[rev-vdW-DF2] atomic carbon adsorbed on the aluminum-terminated (100) surface of NiAl, C areal density 1.5 nm⁻², minimum-energy site: maximum host-atom displacement = 0.24 Å, energy cost of distorting the host lattice = 0.17 eV
[DFT-HSE06] HfO2 [Pca21, orthorhombic], complex formed by a substitutional C impurity at the O site and a substitutional C impurity at the O site, charge -1, spin 1/2, on the O site with 4 Hf at a mean 2.18 Å and the O site with 4 Hf at a mean 2.18 Å, about C1 symmetry, nucleus: Hf with 6 O at 2.05 to 2.42 Å and 1 C at 2.52 Å, 2.52 Å from the atom with the most spin (remark: hardly checked against measurements for such a metal; the electron may be partly the host's own; the orbital term is left out, and may be large; the isotropic part lacks core polarization): isotropic hyperfine coupling constant of ¹⁷⁷Hf = 51.2 MHz, axial part (A∥ − A_iso)/2 of the ¹⁷⁷Hf hyperfine tensor = 6.31 MHz
[DD-PBE0 on HSE06 geometries] wurtzite AlN [P63mc, hexagonal], complex formed by a substitutional S impurity at the N site and a substitutional Hf impurity at the Al site, charge 0, spin 1, about C3v symmetry, nucleus: Hf with 4 N at 2.10 to 2.45 Å and 1 S at 2.40 Å, part of the defect and with the most spin (remark: hardly checked against measurements for such a metal; the orbital term is left out, and may be large; the isotropic part lacks core polarization): isotropic hyperfine coupling constant of ¹⁷⁷Hf = -39.2 MHz, axial part (A∥ − A_iso)/2 of the ¹⁷⁷Hf hyperfine tensor = 4.43 MHz
[r²SCAN ΔSCF on r²SCAN+rVV10 geometries] amorphous SiO2 with 4.1 F per nm², Zr atom (bonded to 4 Cl, and to F of the surface) of intact adsorbed ZrCl4, coverage 0.69 per nm² (remark: its lab check passed, but had no case like this; one small patch, and a learned potential made the glass; the surface is metastable, as it has a lower form; its calibration, in a metal, may not carry over; less sure for a transition metal in a compound): Zr 3d5/2 BE (vs. E_vac of the adsorbate-free surface, one-point calibration to experiment) = 188.70 eV
[DFT-r2SCAN] Si [Fd-3m, cubic], substitutional Nb on the Si site at the 90° Shockley partial dislocation, Burgers vector 1/6⟨112⟩, line along ⟨110⟩, glide plane (111), core structure: glide set, with the single-period reconstruction, one defect per 15.4 Å of line (remark: this method missed its lab check): defect–dislocation interaction energy at defect charge q = 0, with attraction counted as positive = 1.92 eV, defect–dislocation interaction energy at defect charge q = +1, with attraction counted as positive = 1.75 eV, defect–dislocation interaction energy at defect charge q = -1, with attraction counted as positive = 1.85 eV
[DFT-r2SCAN] a-GaZnO (Ga:Zn = 1:1), O atom (bonded to 3 Ga and 1 Zn; 3.37 Å from the defect) at an O vacancy holding one H (charge +1; as H on metal; the missing O was bonded to 2 Ga and 2 Zn; nearest metals Ga at 1.8 Å, Ga at 2.1 Å, Zn at 2.4 Å, Zn at 2.4 Å and Zn at 3.5 Å) (remark: such values missed their lab check; a learned potential made the glass): ¹⁷O C_Q = 3.04 MHz, electric-field-gradient (EFG) asymmetry η = 0.71
[optB88-vdW//rev-vdW-DF2] SiBrCH3 on a C54 TiSi2(131) surface terminated by both Si and Ti atoms (indexed with a < b < c) (remark: the same calculation in rev-vdW-DF2 missed its lab check; some starts fell apart, so it may be short-lived): formation energy w.r.t. CH4(g) + SiH4(g) + HBr(g) + H2(g) = -1.90 eV
[rev-vdW-DF2] NH3* dissociation to NH2* + H* on F/Mo(321) with 10.8 F atoms/nm², 1.11 nm² surface supercell (remark: this method missed its lab check on clean surfaces' barriers; any barrier to entering the layer is left out): energy of the activated complex relative to the reactant in the gas phase = 0.18 eV
[harmonic transition-state theory on r²SCAN+rVV10//rev-vdW-DF2] bond-breaking step CF3CO* → CCF3* + O* on oxygen-precovered iridium (111), 5.8 O nm⁻², 1.03 nm² surface supercell (remark: the same calculation in rev-vdW-DF2 missed its lab check on clean surfaces' barriers; the barrier may be too high, as the path starts above the reactants' lowest state): log10 of the forward rate constant in s⁻¹ at 200 °C = -7.6, log10 of the forward rate constant in s⁻¹ at 300 °C = -4.0, log10 of the forward rate constant in s⁻¹ at 400 °C = -1.5, log10 of the backward rate constant in site⁻¹ s⁻¹ at 300 °C and unit coverages = -3.2
[PBE0-D3(BJ)/SMD//B3LYP-D4 with no outer waters] aqueous conversion of [VOF(OH)(H2O)3] (distorted octahedral, doublet) to [VOF(OH)(H2O)2] (trigonal bipyramidal, doublet), mass-balanced with liquid-phase water (remark: not checked against measurements): standard ΔG at 25 °C = -22.1 kJ mol⁻¹
[r²SCAN + one-dimensional multiphonon theory with HSE06 coupling] hexagonal GaN, complex formed by a substitutional S impurity at the N site and a substitutional F impurity at the N site, total spin moment of 1 μB in the +2 charge state and 0 μB in the +1 charge state (remark: one charge is never the lowest (negative U); the pair isn't bound at some charges; near or past the s-wave limit, so it only shows fast capture; such values missed their lab check badly, and real capture can be far faster): direct multiphonon electron capture cross-section at 300 K, charge state +2 = 1e-12 cm²
[RPBE//rev-vdW-DF2] RhCl(PF3)2* dissociation into RhCl(PF3)* and PF3* on Zn-precovered Rh(111) (15.9 Zn/nm²), 1.57 nm² surface supercell (remark: it may split as it lands; no saddle was found on the path): activation energy along the proposed path, from the adsorbed reactant = 0.99 eV